DFT (r2SCAN) run on Hf3VAl2C2 (P3m1), neutral point defect Vac(V), 32 atoms/cell finished: D(E) averaged from about 0.4 eV below to about 0.4 eV above E_F = 0.368 states/eV per atom
r²SCAN+D3(BJ)-ATM run on trirutile ZnTa2O6 finished: average ε_∞ = 5.096, zero-frequency electronic refractive index (directional average) = 2.257
hybrid DFT (HSE06) run on Nb4N5 (I4/m) finished: D(E) averaged from about 0.4 eV below to about 0.4 eV above E_F = 0.168 states/eV per atom
r²SCAN+D3(BJ)-ATM run on Sr3SSe2 (P-3m1), (11-20) surface, 8.7 Å film finished: surface formation energy = 0.92 J/m2
r²SCAN+SOC run on Y2AuCuSi2 (P-6m2), (11-20) face, 6.3 Å thick film finished: electron work function = 4.24 eV
hybrid DFT (HSE06) run on BaPbCl4 (P4/mmm), (101) face, 4.1 Å thick film finished: calculated band-gap energy = 4.20 eV
DFT (r2SCAN) run on Sc4RuPd3 (P4/mmm), (110) face, 11.3 Å thick film finished: surface formation energy = 1.55 J/m2
optB88-vdW run on Sc2SbSe (Pnma), (001) face, 13.4 Å thick film (remark: doubtful: it includes the strain energy of another functional's geometry) finished: surface formation energy = 1.39 J/m2
DFT (LDA) run on quaternary Heusler TiFeCoSn, (110) face, 4.2 Å thick film (remark: doubtful: it includes the strain energy of another functional's geometry) finished: surface formation energy = 2.08 J/m2
SevenNet-l3i5 (machine-learned potential) run on BaIrGa2 (P63/mmc) finished: frequency of the lowest Γ-point optical mode (negative values denote imaginary frequencies) = 33.94 cm^-1
HISS run on TiWNi2Si2 (P21/m), (010) face, 3.6 Å thick film finished: D(E) averaged from about 0.2 eV below to about 0.2 eV above E_F = 0.355 states/eV per atom
DFT (PBEsol) run on HgCd4S2Se3 (Cm) finished: cell volume per atom = 27.0 A^3/atom
DFT (PBEsol) run on WNi12Zn3 (P4/mmm), point defect Co(Ni) (site 4 of 5), 8.33% Co substitution finished: D(E) averaged from about 0.4 eV below to about 0.4 eV above E_F = 1.058 states/eV per atom, DOS spin polarization near E_F = -30.74 %, total spin magnetic moment of the cell = 3.342 μ_B, highest spin magnetic moment among all atomic sites = 0.470 μ_B
rMS-RPBEl run on Al2SSe2 (Imm2) (remark: doubtful: it includes the strain energy of another functional's geometry) finished: formation enthalpy = -0.89 eV per atom
DFT (PBEsol) run on TiMoTaC3 (C2/m), (010) surface, 9.3 Å film finished: electron work function = 4.26 eV
DFT (PBEsol) run on WPt5Zn4 (P4/mmm), (101) face, 8.3 Å thick film finished: surface formation energy = 2.08 J/m2
r²SCAN+D3(BJ) run on Sr2AgO2Br (R-3m), (11-20) face, 8.0 Å thick film finished: surface formation energy = 0.78 J/m2
DFT (PBEsol) run on Cd2SnS2Se (P3m1), neutral S-on-Sn antisite, 24-atom cell, from the pure elements finished: formation enthalpy = 1.82 eV
hybrid DFT (HSE06) run on Ag3Cu7 (P4/mmm) (remark: doubtful: it includes the strain energy of another functional's geometry) finished: formation enthalpy = 0.05 eV per atom
mBEEF run on Y2IrSi (C2) finished: D(E) averaged from about 0.4 eV below to about 0.4 eV above E_F = 0.679 states/eV per atom
hybrid DFT (HSE06) run on Ca2Au8Sn (P-1), point defect In(Au) (site 4 of 4), site fraction 1/24 finished: D(E) averaged from about 0.4 eV below to about 0.4 eV above E_F = 0.277 states/eV per atom
HSE06+D3(BJ) run on V2Pt3Se5Te5 (Cm) finished: magnetization M = 0.14 Bohr magnetons per atom
DFT (r2SCAN) run on In2BP3 (I-4m2), (100) face, 3.7 Å thick film finished: electron affinity (EA) = 4.01 eV
Stillinger-Weber (force field) run on Cd3Hg2STe4 (R3m) (remark: without LO-TO splitting) finished: highest-frequency Γ mode without LO–TO splitting = 329 cm^-1